DFT results

Q: What does PBEsol give for Hf8AlGa3N4 (R-3m)?
A: The density of states within about 0.4 eV of the Fermi level is 0.331 states/eV per atom and the energy of mixing from Hf2GaN and Hf2AlN in the R-3m structure is 3.350 meV/atom.

Task: estimate the HSE12s result for a neutral Sr vacancy in SrIrCuZn (R3m) (calculated in a cell of 32 atoms).
Answer: density of states within about 0.4 eV of the Fermi level 0.321 states/eV per atom

Task: estimate the HSE06 result for a substitutional Ca impurity at the Ba site (14-fold site) in Ba5SnGe2 (Fmmm) (1 of 20 replaced).
Answer: density of states within about 0.4 eV of the Fermi level 0.260 states/eV per atom

Task: estimate the PBEsol result for a neutral Ge vacancy (12-fold site) in LaGe3 (R-3m) (calculated in a cell of 48 atoms).
Answer: density of states within about 0.4 eV of the Fermi level 0.463 states/eV per atom

Q: What does r²SCAN give for a neutral Co-on-Al antisite (site 2 of 3) in CoNi2Al3 (P4/mmm) (48-atom cell)?
A: The density of states within about 0.4 eV of the Fermi level is 0.443 states/eV per atom, the spin polarisation near the Fermi level is -1.30 %, the net spin moment of the cell is 8.067 μB and the largest spin moment on one atom is 2.081 μB.

Task: estimate the r2SCAN+SOC result for a substitutional Ni impurity at the Au site in V4AuC3 (P63/mmc) (dopant: Ni, 12.5%).
Answer: density of states within about 0.4 eV of the Fermi level 0.570 states/eV per atom

Task: estimate the r2SCAN+D3(BJ)-ATM result for a substitutional Ag impurity at the Ti site in h-TiAl2 (dopant: Ag, 5.56%).
Answer: density of states within about 0.4 eV of the Fermi level 0.439 states/eV per atom

Task: estimate the HSE06 result for a neutral O interstitial in Sr2Bi3 (Pnna) (40-atom cell).
Answer: density of states within about 0.4 eV of the Fermi level 0.257 states/eV per atom